Computed values

DFT-PBEsol predicts that tetragonal calcium titanate perovskite (+1.5% [110] uniaxial strain, lateral dimensions fixed) (remark: doubtful) has a conduction-band effective mass of 0.75 m0.
vdW-DF gives KYHfTiO6 (space group F-43m) (at 4 GPa) a conduction-band effective mass of 0.52 m0.
rVV10 predicts that urea phase IV (CH4N2O) has a conduction-band effective mass of 0.84 m0.
EV93 predicts that CH7N7O4 (space group No. 7) (remark: doubtful) has a conduction-band effective mass of 7.28 m0.
WC gives K2TiBr4I2 (space group No. 12) (external pressure of 1.5 GPa) (remark: doubtful) a conduction-band effective mass of 1.48 m0.
DFT-r2SCAN predicts that Ba2SrSn2O7 (space group No. 139) (external pressure of 10 GPa) has a conduction-band effective mass of 0.39 m0.
rVV10 gives C3I3N3 (space group No. 167) a conduction-band effective mass of 1.11 m0.
r²SCAN+D3(BJ)-ATM gives C22H18N4O6S2 (space group P21/c) (+1.5% uniaxial strain along [100]) (remark: doubtful) a conduction-band effective mass of 5.10 m0.
optPBE-vdW predicts that C8H4N2S2 (space group No. 14) (remark: doubtful) has a conduction-band effective mass of 4.32 m0.
rVV10 predicts that C29H23OP (space group No. 9) (external pressure of 2 GPa) (remark: doubtful) has a conduction-band effective mass of 4.53 m0.
DFT (LDA) gives Cs2PbZn2S4 (space group No. 12) (ε_biax = +1.6% in the (001) plane) a conduction-band effective mass of 0.49 m0.
rVV10 predicts that C6H5NSe3 (space group No. 11) (external pressure of 1 GPa) has a conduction-band effective mass of 1.12 m0.
vdW-DF-cx predicts that GeF4 (germanium tetrafluoride) (space group No. 15) (ε_biax = +1% in the (010) plane) has a conduction-band effective mass of 0.97 m0.
DFT-r2SCAN predicts that BaCaZnBi2 (space group No. 36) has a conduction-band effective mass of 0.26 m0.
DFT-r2SCAN gives Ba2AlNbO6 (space group Fm-3m) (+2% biaxial strain in the (111) plane, other dimensions held) (remark: doubtful: the result may have an error that comes from the set-up or the analysis) a conduction-band effective mass of 1.16 m0.
DFT-HSE06 predicts that spinel magnesium orthogermanate (external pressure of 5 GPa) has a conduction-band effective mass of 0.35 m0.